Computed values

| Crystal | Case | Functional | Remark | Result |
|---|---|---|---|---|
| a-Ga–Se (9 at.% Ga and 91 at.% Se) | - | r2SCAN+rVV10 | a learned potential made the glass; this method failed its lab check; its conductivities tend to be low | κ$_{AF}$ at room temperature 0.139 W/mK; D$_{th}$ at room temperature 0.106 mm²/s |
| amorphous Ta54Hf25Zr21 oxide | - | r2SCAN+rVV10 | a learned potential made the glass | site-averaged Hf Born charge 5.28 e; site-averaged O Born charge -2.46 e; site-averaged Ta Born charge 5.84 e; site-averaged Zr Born charge 5.42 e |
| a-TaO (atomic ratio Ta:O = 28.6:71.4) | point defect Nb$_{Ta}$, arithmetic mean over sites | hybrid DFT (HSE06) | this method failed its lab check; a learned potential made the glass | (0/+1) CTL above the VBM 0.76 eV; (0/+1) CTL below the CBM 4.13 eV; (-1/0) CTL above the VBM 4.17 eV; (-1/0) CTL below the CBM 0.72 eV |
| amorphous In34Sn29Zn29Zr8 oxide | - | r2SCAN+rVV10 | a learned potential made the glass | site-averaged In Born charge 3.33 e; site-averaged O Born charge -2.17 e; site-averaged Sn Born charge 4.05 e; site-averaged Zn Born charge 2.20 e; site-averaged Zr Born charge 4.97 e |
| a-SiO (atomic ratio Si:O = 33.3:66.7) | point defect Ag$_{i}$, E$_{F}$ = E$_{VBM}$, μ_Ag = E(fcc Ag) per atom, average over sites | DFT (r2SCAN) | the same calculation in HSE06 failed its lab check; a learned potential made the glass; only 2 of 6 sites gave a value; a lower structure may be missing | formation energy of the defect with charge +2 -0.47 eV |
| a-Ge–As–Se–S (8 at.% Ge, 28 at.% As, 59 at.% Se and 5 at.% S) | - | r2SCAN+rVV10 | a learned potential made the glass; its conductivities tend to be high | Cahill-Watson-Pohl minimum thermal conductivity at room temperature 0.26 W/mK; Cahill minimum lattice thermal conductivity κ$_{min}$ at high temperature 0.26 W/mK; P-wave velocity V$_{P}$ 2.16 km s⁻¹; S-wave velocity 1.13 km s⁻¹ |
| amorphous B58Na18Si18Zn6 oxide | - | r2SCAN+rVV10 | a learned potential made the glass | specific heat capacity in the harmonic approximation at 100 K 0.343 J/g·K; specific heat capacity in the harmonic approximation at 150 K 0.492 J/g·K; specific heat capacity in the harmonic approximation at 200 K 0.619 J/g·K; specific heat capacity in the harmonic approximation at 250 K 0.729 J/g·K; specific heat capacity in the harmonic approximation at room temperature 0.823 J/g·K; specific heat capacity in the harmonic approximation at 400 K 0.973 J/g·K |
| a-SiSrAlO$_{x}$ (Si:Sr:Al = 51:34:15) | - | r2SCAN+rVV10 | a learned potential made the glass | high-frequency dielectric constant ε$_{∞}$ 2.58; static dielectric constant κ 8.90 |
| a-SiKPO$_{x}$ (Si:K:P = 54:30:16) | - | r2SCAN+rVV10 | a learned potential made the glass; this method failed its lab check; its conductivities tend to be low | k$_{AF}$ (T = 600 K) 0.665 W/mK |
| amorphous Ti63Bi15Si13Nb9 oxide | - | r2SCAN with HSE06's shift | a learned potential made the glass | theoretical Tauc optical gap 3.935 eV; index of refraction (n) for 633 nm light 2.284 |
| a-Ge–As–Te (15 at.% Ge, 16 at.% As and 69 at.% Te) | - | r2SCAN+rVV10 | a learned potential made the glass | specific heat capacity in the harmonic approximation at 500 K 0.222 J/g·K; specific heat capacity in the harmonic approximation at 600 K 0.223 J/g·K |
| amorphous Hf37La37Ti26 oxide | - | r2SCAN with HSE06's shift | a learned potential made the glass | theoretical Tauc optical gap 4.576 eV; index of refraction (n) for 633 nm light 2.115 |
| a-HfSiLaO$_{x}$ (Hf:Si:La = 50:29:21) | - | r2SCAN+rVV10 | a learned potential made the glass; this method failed its lab check; its conductivities tend to be low | k$_{AF}$ (T = 100 K) 0.350 W/mK; k$_{AF}$ (T = 150 K) 0.470 W/mK; k$_{AF}$ (T = 200 K) 0.558 W/mK; k$_{AF}$ (T = 250 K) 0.622 W/mK; k$_{AF}$ (T = 400 K) 0.727 W/mK; k$_{AF}$ (T = 500 K) 0.761 W/mK |
| a-AlMgO (atomic ratio Al:Mg:O = 28.6:14.3:57.1) | point defect Cu$_{i}$, arithmetic mean over sites | DFT (r2SCAN) | the same calculation in HSE06 failed its lab check; a learned potential made the glass | (+2/+3) CTL above the VBM -0.74 eV; (+1/+2) CTL above the VBM 0.98 eV; (0/+1) CTL above the VBM 3.63 eV; (-1/0) CTL above the VBM 3.18 eV; (-1/+1) CTL above the VBM 3.40 eV |
| 48SnO₂·37ZnO·15GeO₂ glass | - | DFT (r2SCAN) | a learned potential made the glass | dielectric constant κ (static) 14.667 |
| amorphous silicon lithium oxide (Li/(Si+Li) = 0.1) | - | DFT (r2SCAN) | a learned potential made the glass | dielectric constant κ (static) 4.278 |
| amorphous Hf82Sc18 oxynitride with 24% N | - | r2SCAN+rVV10 | a learned potential made the glass | Cahill-Watson-Pohl minimum thermal conductivity at room temperature 0.93 W/mK; Cahill minimum lattice thermal conductivity κ$_{min}$ at high temperature 1.0 W/mK; P-wave velocity V$_{P}$ 4.94 km s⁻¹; S-wave velocity 2.58 km s⁻¹ |
| a-As–Te–Se (24 at.% As, 8 at.% Te and 68 at.% Se) | - | r2SCAN+rVV10 | a learned potential made the glass | site-averaged As Born charge 1.79 e; site-averaged Se Born charge -0.77 e; site-averaged Te Born charge 1.00 e |
| amorphous hafnium magnesium lanthanum oxide (Mg/(Hf+Mg+La) = 0.19, La/(Hf+Mg+La) = 0.05) | - | r2SCAN+rVV10 | a learned potential made the glass | Cahill-Watson-Pohl minimum thermal conductivity at room temperature 0.92 W/mK; Cahill minimum lattice thermal conductivity κ$_{min}$ at high temperature 1.0 W/mK; P-wave velocity V$_{P}$ 4.74 km s⁻¹; S-wave velocity 2.51 km s⁻¹ |
| a-Si$_{0.733}$C$_{0.267}$:H (14 at.% H, density 2.222 g/cm³) | - | r2SCAN+rVV10 | a learned potential made the glass | Cahill-Watson-Pohl minimum thermal conductivity at room temperature 1.2 W/mK; Cahill minimum lattice thermal conductivity κ$_{min}$ at high temperature 1.5 W/mK; P-wave velocity V$_{P}$ 7.68 km s⁻¹; S-wave velocity 4.75 km s⁻¹ |
| amorphous TiO2 | Zr on Ti's site, mean over sites, Fermi level at the valence band's top, against ω-Zr and ω-Ti | DFT (r2SCAN) | the same calculation in HSE06 failed its lab check; a learned potential made the glass | formation energy of the defect with charge +1 -1.04 eV; formation energy of the defect with charge 0 -0.76 eV; formation energy of the defect with charge -1 2.15 eV |
| amorphous Fe–Ta–B alloy (82 at.% Fe, 6 at.% Ta and 12 at.% B) | - | DFT (r2SCAN) | a learned potential made the glass | dens. 8.35 g/cc |
| a-AlHfBaO$_{x}$ (Al:Hf:Ba = 62:26:12) | - | r2SCAN+rVV10 | a learned potential made the glass | mass density ρ$_{m}$ 5.341 g/cc; Young's modulus 118.745 GPa; ⟨CN_cation⟩ 5.392; average bond length 2.072 Å; energy of formation from the elements -3.386 eV atom⁻¹ |
| a-Sb–Te–Se (22 at.% Sb, 59 at.% Te and 19 at.% Se) | - | r2SCAN+rVV10 | a learned potential made the glass; this method failed its lab check; its conductivities tend to be low | κ$_{AF}$ at room temperature 0.160 W/mK; D$_{th}$ at room temperature 0.135 mm²/s |